When β-Ge3N4(0001) (4.6 Å thick) is calculated with PBEsol, the IP is 6.14 eV.

We ran PBEsol on HfO2(001) [Pbca] (5.0 Å thick) and found that its IP is 7.38 eV.

When the (010) surface of monoclinic ZrO2 [P21/c] (5.2 Å film) is calculated with PBEsol, the IP is 3.83 eV.

We ran PBE on Sr2ZrTiO6(100) [I4/m] (5.6 Å thick) and found that its IP is 5.42 eV.